Simulation summary

Task: estimate the PET-MAD-S 1.6 (machine-learned potential) result for InBN₂ (R3̄m).
Answer: energy of formation 0.9 eV/atom

Task: estimate the DFT (LDA) result for MoReO₆ (P4mm) (remark: doubtful: it includes the strain energy of another functional's geometry).
Answer: energy of formation -2.2 eV/atom

Q: What does vdW-DF-cx give for La2TiInO6 (P4/mmm) (remark: doubtful: it includes the strain energy of another functional's geometry)?
A: The energy of formation is -2.9 eV/atom.

Q: What does PET-MAD-S 1.6 (machine-learned potential) give for Al₂TaTi (P3m1)?
A: The energy of formation is -0.1 eV/atom.

Task: estimate the DFT (PBE) result for SnGe₁₁ (P3m1).
Answer: energy of formation 0.0 eV/atom

Task: estimate the DFT (LDA) result for ordered Al₀.₅In₀.₅P (P4/mmm).
Answer: energy of formation -0.1 eV/atom

Q: What does PET-OMat-S (machine-learned potential) give for CoMnVTi (P4mm)?
A: The energy of formation is -0.3 eV/atom.

Q: What does MACE-MPA-0+D3(BJ) (machine-learned potential) give for WMoSe2Te2 (P-6m2)?
A: The energy of formation is -0.4 eV/atom.

Q: What does r2SCAN+D3(BJ) give for HgZn2S2Se (P3m1) (remark: doubtful: it includes the strain energy of another functional's geometry)?
A: The energy of formation is -0.7 eV/atom.

Q: What does DFT (r2SCAN) give for Cu₂CoTi (P4mm) (remark: doubtful: it includes the strain energy of another functional's geometry)?
A: The energy of formation is 0.0 eV/atom.

Task: estimate the rSCAN result for Pb2ZrTiO6 (Imm2) (remark: doubtful: it includes the strain energy of another functional's geometry).
Answer: energy of formation -2.6 eV/atom

Q: What does PET-OMat-S+D3(BJ) (machine-learned potential) give for CoVSi (F4̄3m)?
A: The energy of formation is -0.6 eV/atom.

Task: estimate the DFT (PBEsol) result for W₃HfO₈ (P2/m).
Answer: energy of formation -2.3 eV/atom

Q: What does DFT (LDA) give for ordered GaSb₀.₂₅As₀.₇₅ (P3m1)?
A: The energy of formation is -0.2 eV/atom.

Task: estimate the WC result for Pb₄SnSSe₄ (C2/m) (remark: doubtful: it includes the strain energy of another functional's geometry).
Answer: energy of formation -0.5 eV/atom

Q: What does PET-OMAD-S (machine-learned potential) give for AuPt (Imma)?
A: The energy of formation is 0.1 eV/atom.